Calculated properties

Compound  Space group  System  Functional  Remark  Result  lab value
MgHg2  P6222  (11-21) surface  r2SCAN  -  surface energy 0.5 J/m2  -
MoAs₂Te₂ (0001)  P6₃/mmc  -  r²SCAN+rVV10  -  surface energy 0.1 J/m2  -
ordered Bi₂Zr₀.₇₅Ti₁.₂₅O₇ (1̄12)  P1  -  r2SCAN  -  surface energy 0.8 J/m2  -
Bi₂AlCs₃ (101)  Immm  -  r²SCAN+rVV10  -  surface energy 0.3 J/m2  -
Sr₂Ba₃Ge₂N₆ (110)  C2/c  -  r2SCAN  -  surface energy 0.8 J/m2  -
Rh7As5Se11  R3  temperature: 300  Boltzmann equation in PET-MAD, on a structure that the potential relaxed and DFT didn't  -  mean lattice thermal conductivity at 300 K by the Boltzmann equation in a learned potential 11.37 W/(m K); lattice thermal conductivity in its best direction at 300 K by the Boltzmann equation in a learned potential 11.53 W/(m K); lattice thermal conductivity in its worst direction at 300 K by the Boltzmann equation in a learned potential 11.29 W/(m K); ratio of the best direction's lattice thermal conductivity to the worst's at 300 K by the Boltzmann equation in a learned potential 1.02; mean lattice thermal conductivity with one isotope of each element at 300 K by the Boltzmann equation in a learned potential 11.80 W/(m K); mean width of the phonons, as a share of their frequency, at 300 K by the Boltzmann equation in a learned potential 0.28 %  -
Cu3MoO6  Ia-3  -  r²SCAN+U  -  formation energy -1.2 eV/atom  -
CaCuZn2  Cmcm  -  r2SCAN  -  density 5.30 g/cm³; energy above competing phases 22 meV/atom; cohesive energy 2.47 eV/atom; states at Fermi level 0.40 per eV per atom  -
Co2Ni  I4/mmm  -  phonons alone in PBEsol, with the spins held in order, at 300 K  -  phonon-limited resistivity at 300 K 2.13 μΩ cm; phonon-limited mean free path of electrons at 300 K 66.6 nm  -
ordered Mg₀.₅Cd₀.₅S  R3m  -  r²SCANh  -  calculated band gap 3.0 eV  -
BiYO₃  R3̄  -  HSE06  -  volume 19 Å³/atom  -
GaSbSe  P2/m  -  r²SCAN+rVV10  -  density 5.52 g/cm³; cohesive energy 3.23 eV/atom  -
AlGaOs (101̄0)  P3₁12  -  r2SCAN  may be polar  surface energy 2.2 J/m2  -
IrBa₂B  Cmcm  -  optB86b-vdW  -  density 5.49 g/cm³; energy above competing phases 247 meV/atom; states at Fermi level 0.84 per eV per atom  -
ordered LuI₀.₅Br₂.₅  F222  temperature: 300  Boltzmann equation in PET-MAD, on a structure that the potential relaxed and DFT didn't  -  share of the lattice thermal conductivity that is tunnelling between modes at 300 K by the Boltzmann equation in a learned potential 18.83 %; share of the heat-carrying phonons' scattering that is by four-phonon collisions at 300 K by the Boltzmann equation in a learned potential 20.2 %; free path beyond which half of the heat is carried at 300 K by the Boltzmann equation in a learned potential 18.7 nm; lattice thermal conductivity along a at 300 K by the Boltzmann equation in a learned potential 0.43 W/(m K); lattice thermal conductivity along b at 300 K by the Boltzmann equation in a learned potential 0.47 W/(m K); lattice thermal conductivity along c at 300 K by the Boltzmann equation in a learned potential 0.51 W/(m K)  -
WSi2  C222  -  r2SCAN  -  density 9.92 g/cm³; energy above competing phases 23 meV/atom; cohesive energy 6.06 eV/atom; states at Fermi level 0.04 per eV per atom  WSi2 (I4/mmm): density 9.86 g/cm³
Ni₃Na₆Si₃₄  R3̄m  temperature: 300, mass of: Na, mass: 28.1  Boltzmann equation in the hybrid HSE06, with Na's mass set to 28.1  without scattering by electrons; metallic, and in good metals electrons carry most of the heat; the lattice part leaves out scattering by electrons, so may be too high  mean lattice thermal conductivity at 300 K by the Boltzmann equation in HSE06, with one element's mass changed 4.70 W/(m K); lattice thermal conductivity in its best direction at 300 K by the Boltzmann equation in HSE06, with one element's mass changed 4.77 W/(m K); lattice thermal conductivity in its worst direction at 300 K by the Boltzmann equation in HSE06, with one element's mass changed 4.66 W/(m K); ratio of the best direction's lattice thermal conductivity to the worst's at 300 K by the Boltzmann equation in HSE06, with one element's mass changed 1.02; mean lattice thermal conductivity with one isotope of each element at 300 K by the Boltzmann equation in HSE06, with one element's mass changed 4.76 W/(m K); lattice thermal conductivity along a at 300 K by the Boltzmann equation in HSE06, with one element's mass changed 4.66 W/(m K)  -
NiBi₂O₆  Pbcn  -  r²SCAN+U  -  largest atomic moment 1.58 μB; magnetisation 0.00 T; size of the spin polarisation at Fermi level 0.00 %; lead of parallel spins over the best other order -19 meV per magnetic atom  -
MoTi₃Bi₅YO₁₈ (001)  P1  -  r2SCAN  -  surface energy 1.0 J/m2  -
CdCuK₂SiAs₃  Pm  -  r²SCAN with independent particles and HSE06's gap, where absorption reaches 1 per μm  0.48 eV above the gap  photon energy at which absorption reaches 1 per μm 1.29 eV  -
CsInTe2  C2/c  -  r²SCAN+rVV10  -  magnetic moment 0.0 μB/atom  -
Ge₃AsP (100)  C2/m  -  r2SCAN  -  ionization potential 4.6 eV  -
ZrDyB₄  P6/mmm  -  r2SCAN  4f moments left out  magnetic moment 0.0 μB/atom  -
Sc₄MgN₄  I4/mmm  -  r2SCAN  -  density 3.85 g/cm³; energy above competing phases 76 meV/atom; cohesive energy 5.97 eV/atom; states at Fermi level 0.10 per eV per atom  -
GaYN₂  I4̄2d  -  r2SCAN  -  density 5.84 g/cm³; energy above competing phases 248 meV/atom; cohesive energy 5.19 eV/atom  -
AuAg₂Na₃S₃  Cmcm  -  r2SCAN  -  calculated least direct gap 2.40 eV; calculated band gap with spin-orbit coupling 1.98 eV  -
Ta₂P  P6₃/mmc  -  r2SCAN  -  density 12.97 g/cm³; cohesive energy 6.89 eV/atom; states at Fermi level 0.801 per eV per atom  -
AlTc₃Mo₂W  P4/mmm  -  PBEsol  -  magnetic moment 0.0 μB/atom  -
IrGaTeO₆  P4₂nm  temperature: 300  r2SCAN  without scattering by electrons  lattice thermal conductivity in its best direction at 300 K by the Boltzmann equation in r2SCAN 26.71 W/(m K); mean lattice thermal conductivity with one isotope of each element at 300 K by the Boltzmann equation in r2SCAN 22.83 W/(m K); lattice thermal conductivity along a at 300 K by the Boltzmann equation in r2SCAN 20.44 W/(m K); lattice thermal conductivity along b at 300 K by the Boltzmann equation in r2SCAN 20.44 W/(m K); lattice thermal conductivity along c at 300 K by the Boltzmann equation in r2SCAN 26.71 W/(m K)  -
M′-type TaSmO₄  -  -  r2SCAN  -  shear modulus 75 GPa; Young's modulus 195 GPa  -
ScTh₂H₆  Immm  spin-orbit: if heavy  the Boltzmann equation for a metal (r²SCAN, scaled by Ziman's formula, with PBEsol's spin-orbit correction)  -  phonon-limited resistivity at 77 K by Ziman's formula in r2SCAN, with any correction for spin-orbit coupling 2.11 μΩ cm  -
LaSr₂ (102)  P4/nmm  -  r2SCAN  -  surface energy 0.5 J/m2  -